Calculated properties

We ran transition-state theory on rev-vdW-DF2//r2SCAN+rVV10 on the reaction ZnEt2 → ZnEt* + Et* (dissociative adsorption) on adsorbate-free RuO2(110) (cell cross-section 1.18 nm² parallel to the surface) (remark: r2SCAN+rVV10 missed its lab check on barriers; a lower path may exist; its electronic state is in doubt; r2SCAN+rVV10's magnetism here may be an artefact) and found that its log10 k (s⁻¹) for barrier crossing from the adsorbed state, 100 °C is 9.1, its log10 k (s⁻¹) for barrier crossing from the adsorbed state, 200 °C is 9.7, its log10 k (s⁻¹) for barrier crossing from the adsorbed state, 300 °C is 10.0 and its log10 k (s⁻¹) for barrier crossing from the adsorbed state, 400 °C is 10.3.